First-principles data

CaGa2As2 [R-3m] / HSE06 / calculated VBM–CBM gap: 0.40 eV
La8Zn2Al [C2/m, no. 12] / r2SCAN / width of the photon-energy range with hyperbolic dispersion: 0.00 eV / mean interband ε″ (800–2500 nm): 53
UCo2Ge2 [C2/m, no. 12] / r2SCAN / total DOS at the Fermi energy calculated with SOC: 0.72 per eV per atom
L21 Co2VAl / r2SCAN+SOC / spin magnetization μ₀M: 0.50 T [measured: saturation moment per atom = 0.46 μB (L2_1)]
Ni5Cu2Al [Pbam, no. 55] / r2SCAN / EFG Vzz (Cu): -1.31 ×10²¹ V/m² / EFG asymmetry parameter η at the Cu site: 0.10 / absolute value of the nuclear quadrupole coupling constant of copper: 6.99 MHz / highest Cu NQR frequency: 3.50 MHz / EFG Vzz (Al): -0.79 ×10²¹ V/m² / EFG asymmetry parameter η at the Al site: 0.43
Zr3Zn3Al2 [Cmcm, no. 63] / r2SCAN / σ_abs/V for a small spherical nanoparticle in water at λ = 400–700 nm: 17 μm²/μm³ / σ_abs/V for a small spherical nanoparticle in water at λ = 700–1350 nm: 5.1 μm²/μm³
SrGeN [P4/nmm] / r2SCAN / imaginary part of the interband dielectric function at 3 eV: 5.3 / imaginary part of the interband dielectric function at 5 eV: 6.4
ScO [Pmmn] / r2SCAN / ρλ along the worst axis: 77.1 ×10⁻¹⁶ Ω m²
CsGdMgTe3 [Cmcm, no. 63] / r2SCAN+rVV10 / largest sphere-integrated spin magnetic moment: 7.03 μ_B / energy of the most stable non-altermagnetic spin configuration with respect to the most stable altermagnetic one: -1.0 meV per magnetic atom
Rb3Tl3ZnF8 [R-3m, no. 166] / r2SCAN shifted to the HSE06 gap / absorption threshold for vertical transitions at α = 1 μm⁻¹: 4.84 eV / calculated absorption onset energy minus bandgap: 0.05 eV / absorption threshold for vertical transitions at α = 10 μm⁻¹: 4.91 eV / direct absorption coefficient at 589 nm: 0.00 per μm / photovoltaic efficiency limit of a 0.5 μm film from direct optical transitions: 0.0 %
CeYSeS [R3m] / r2SCAN / n(Ce 5d) per atom summed over filled states: 2.1 / n(Ce 4f) per atom summed over filled states: 1.3 / cerium 4f band centre (filled states only, Fermi level at zero): -0.50 eV / n(Y 4d) per atom summed over filled states: 2.1 / n(Se 4p) per atom summed over filled states: 4.6 / selenium 4p band centre (filled states only, Fermi level at zero): -4.59 eV
CeGa6 [P4/nbm, no. 125] / r2SCAN / mean interband ε″ (800–2500 nm): 45